Simulation summary

formula, case, method, result
TS of the protolysis SiBr(OH)₃(g) + H₂O(g) → Si(OH)₄(g) + HBr(g), singlet-state reaction, ωB97X-D3(BJ), Si-Br distance (breaking bond) 2.44 Å; Si-Br Mayer bond order (breaking bond) 0.81; H-O distance (breaking bond) 0.97 Å; H-O Mayer bond order (breaking bond) 0.93; Si-O distance (forming bond) 1.97 Å; Si-O Mayer bond order (forming bond) 0.57
post-reaction complex of the ligand exchange SiBr₄ + Al(C₂H₅)₃ → SiBr₃CH₂CH₃ + Al(C₂H₅)₂Br in the gas phase, S = 0, ωB97X-D3(BJ), Si-Br distance (bond that the reaction breaks) 3.97 Å; Si-Br Mayer bond order (bond that the reaction breaks) 0.02; Al-C distance (bond that the reaction breaks) 4.07 Å; Al-C Mayer bond order (bond that the reaction breaks) 0.00; Si-C distance (bond that the reaction forms) 1.84 Å; Si-C Mayer bond order (bond that the reaction forms) 1.16